compound	space group	system	method	remark	result
rutile TiO2	P42/mnm	Co on Ti's site, charge -1, spin 2, about D2h symmetry, nucleus: O with 2 Ti at 1.93 to 1.94 Å and 1 Co at 1.97 Å, 1.97 Å from the atom with the most spin, mean of 2 alike	HSE06	the ground state is unsure	smallest-magnitude principal value of the ¹⁷O hyperfine tensor -12.8 MHz; intermediate-magnitude principal value of the ¹⁷O hyperfine tensor -15.0 MHz; ¹⁷O A-tensor eigenvalue of largest magnitude -21.9 MHz; A_iso^core(¹⁷O) 4.01 MHz
hexagonal La2O3	P-3m1	Al on La's site next to Si on La's site, charge -1, atom: O with 1 Si at 1.72 Å and 3 La at 2.54 to 2.80 Å, 1.7 Å from the defect	HSE06 ΔSCF on r2SCAN geometries	such values missed their lab check	oxygen 1s core-electron binding energy minus its value at the same site in the defect-free lattice 0.60 eV; O 1s core-level binding energy shift relative to the average over O sites in the perfect crystal 0.74 eV
Ta(NMe2)5 adsorbed on α-cristobalite SiO2(101) with 4.9 F per nm²	-	coverage 0.61 per nm², intact	RPBE-D3//r2SCAN+rVV10	not checked against measurements	E_ad (negative values indicate attraction to the surface) -0.60 eV
diamond (carbon)	-	pair made of boron at a substitutional site and silicon at a substitutional site, charge 0, spin 1/2, about C3v symmetry, nucleus: C with 3 C at 1.52 to 1.53 Å and 1 Si at 1.73 Å, 2.9 Å from the atom with the most spin, mean of 3 alike	HSE06	-	smallest-magnitude principal component of the carbon-13 HFC tensor 2.74 MHz; principal ¹³C hyperfine coupling constant of intermediate magnitude 2.77 MHz; ¹³C hyperfine principal value A_zz (largest in magnitude) 13.1 MHz; core-polarization correction to the ¹³C Fermi-contact hyperfine coupling -2.98 MHz
reaction Al(MeCp)I2* → Al(MeCp)I* + I* on Al-terminated D023-ZrAl3(110)	-	-	r2SCAN+rVV10//rev-vdW-DF2	this method puts whole depositions too far uphill	Δ_rE for separately adsorbed species -0.33 eV
zinc adatom on osmium (0001)	-	-	RPBE	the same calculation in r2SCAN+rVV10 missed its lab check on metal adatoms	atomic adsorption energy with respect to the isolated atom (negative means binding) -1.247 eV
amorphous InGaZnO4 of low density (5.53 g/cm³)	-	H atom (neighbours In at 1.78 Å (which has 3 O); nearest O at 2.73 and 2.77 Å) at an O vacancy with one H 2.6 Å away (charge 0; as H on metal; the missing O was bonded to 4 In; the metals nearest to the vacant site are In at 2.1 Å, In at 2.2 Å, In at 2.6 Å, In at 2.7 Å and Ga at 3.6 Å)	LAK on r2SCAN geometries	not checked against measurements; a learned potential made the glass; this form is never the stable one in HSE06	¹H a_iso 62.9 MHz; ¹H hyperfine interaction along the principal axis of weakest coupling 61.5 MHz; principal hyperfine parameter A_ii of ¹H (second largest in magnitude) 62.4 MHz; largest-magnitude principal value of the ¹H hyperfine tensor 64.8 MHz
gas-phase ligand-exchange reaction Ti(CH3)Cl3 + AlH(CH3)2 → TiHCl3 + Al(CH3)3	-	-	ωB97X-D3(BJ)	-	relative entropy ΔS of the singlet TS in step 1 of 2 at 298 K and 1 bar (separated reactants as zero) -184.8 J/(mol K); zero-point part of the activation enthalpy with respect to the separated reactants in step 1 of the 2-step singlet mechanism 13.3 kJ/mol
cleavage of the Si-N bond in Si(NH2)(OH)2-NH2 (Si3N4 cluster model) by aqueous F⁻ in the presence of NH4⁺	-	extra explicit H2O: 3, etchant: 1 mol/L, preassociated, mechanism: associative	ωB97M-V/C-PCM//B3LYP-D4	this method missed its lab check; in ωB97M-V/SMD it lies below a neighboring minimum, so is no barrier from that side	G_rel of the 2nd TS (H transfer, 25 °C, reference: reactants at infinite separation) 26.7 kJ/mol
step in which adsorbed NH3 and adsorbed F react to give adsorbed NH2 and adsorbed HF on Ir(100)	-	-	harmonic transition-state theory on optB88-vdW//rev-vdW-DF2	the same calculation in rev-vdW-DF2 missed its lab check on barriers	log10 of the site-normalized backward rate constant in s⁻¹ at unit coverages, 300 °C 4.9
V_O near the interface of SiO2 on Si0.5Ge0.5(001), Si0.5Ge0.5 lattice-matched in plane to Si	-	0.9 Å into the Si0.5Ge0.5 from interface 1, total charge 0, reaction: among the atoms of Si-Si + NH3, a step that breaks N-H and forms Si-H	r2SCAN	one path at one site in one model; not checked against measurements	ΔE_rxn -0.44 eV
Al(CH3)Cl adsorbate on Rh(100)	-	-	rev-vdW-DF2	this method missed its lab check; some starts fell apart, so it may be short-lived	formation energy relative to Al(s), CH4(g), HCl(g) and H2(g) -2.72 eV
N,Cl-codoped polar orthorhombic ZrO2 (Pca2_1) with N on 1.56% and Cl on 1.56% of the anion sites	-	no external stress, supercell composition Zr32O62NCl	PBEsol	not checked against measurements	mean high-frequency relative permittivity 5.61
clean W(110)	-	O atom (bonded to O) of intact adsorbed O2, θ = 0.88 nm⁻²	RPBE ΔSCF on r2SCAN+rVV10 geometries	its lab check passed, but had no case like this; at best metastable, as a reacted form is lower	O 1s core-level binding energy (CLBE, Fermi-level reference, aligned to one measured peak) 530.32 eV
amorphous Ga-Zn oxide (Ga:Zn = 5:1)	-	O atom (bonded to 3 Ga and 1 Zn; 2.83 Å from the defect) at an O vacancy with one H 2.1 Å away (charge -1; as H on metal; the missing O was bonded to 3 Ga; the metals nearest to the vacant site are Ga at 1.5 Å, Ga at 1.7 Å, Ga at 2.5 Å, Ga at 3.5 Å and Zn at 3.5 Å)	r2SCAN	not checked against measurements; a learned potential made the glass; metals trap two of the electrons; without the cell's charged background, about 0.2 eV higher per unit of positive charge; with the core hole its sign may differ	O 1s BE shift (initial state only) vs. mean O BE of the defect-free film 0.02 eV; initial-state O 1s core-level binding energy shift relative to the same atom in the defect-free structure -0.27 eV
bare TiN(100)	-	one impact of a neutral 5 eV Cl atom, incident along the normal, on a line that passes 1.08 Å from N at the top and 1.12 Å from Ti 0.2 Å below the top, slab at 0 K, depths below the host's highest atom, negative above it	r2SCAN molecular dynamics	one trajectory, not a mean	increase in potential energy at t = 91.7 fs -1.10 eV; increase in potential energy at t = 107.9 fs -0.51 eV; increase in potential energy at t = 128.3 fs -0.12 eV; increase in potential energy at t = 150.7 fs 0.44 eV; increase in potential energy at t = 173.1 fs 0.24 eV; increase in potential energy at t = 215.2 fs 2.75 eV